First-principles data

Ta2Si (space group I4/mcm), Cu substituting for Si, 1 in 8 | BLYP (remark: doubtful: it includes the strain energy of another functional's geometry) | substitutional energy 0.71 eV
Fe$_4$Mn$_3$ (space group R3m, no. 160), substitutional Cr on the Fe site (site 3 of 4), 6.25% Cr | DFT (PBEsol) (remark: not the ground state; doubtful: the cells may be in different spin or electronic states, so their differences needn't come from the stated change) | density of electronic states g(E) within roughly 0.4 eV on either side of the Fermi level 1.239 states/eV per atom | electron spin polarization in an energy window around E$_F$ -3.53 % | total magnetization of the cell 6.937 Bohr magnetons | max. atomic spin moment m$_s$ 1.978 Bohr magnetons
Al$_2$CaS$_2$Se$_2$ (space group Cccm, no. 66), neutral vacant Al site, 56-atom cell | r²SCAN+rVV10 | total magnetization of the cell 1 Bohr magnetons | max. atomic spin moment m$_s$ 0.449 Bohr magnetons
AlGa$_2$P$_3$ (space group P3m1, no. 156), substitutional Zn on the Al site (site 1 of 2), 1 in 8 | DFT-LDA (remark: doubtful: it includes the strain energy of another functional's geometry) | substitutional energy 1.43 eV
Ti$_4$N$_3$ (1 0 0) (space group I4/mmm, no. 139), 6.3 Å film | HSE06 hybrid DFT | density of electronic states g(E) within roughly 0.2 eV on either side of the Fermi level 0.352 states/eV per atom
NbTaTi$_2$C$_3$ (space group R3m, no. 160), neutral Ti-on-Ta antisite defect, 28-atom cell | r2SCAN meta-GGA | density of electronic states g(E) within roughly 0.4 eV on either side of the Fermi level 0.530 states/eV per atom
Hf$_6$NS (space group P$\bar{3}$1c, no. 163), neutral vacant S site, 32-atom cell | HSE06 hybrid DFT | density of electronic states g(E) within roughly 0.4 eV on either side of the Fermi level 0.412 states/eV per atom
hexagonal MoTe$_2$, substitutional Ag on the Mo site, 1 in 8 | BEEF-vdW (remark: doubtful: the moment doesn't fit the electron count, so bands are partly filled on this k-mesh) | total magnetization of the cell 1.194 Bohr magnetons | max. atomic spin moment m$_s$ 0.725 Bohr magnetons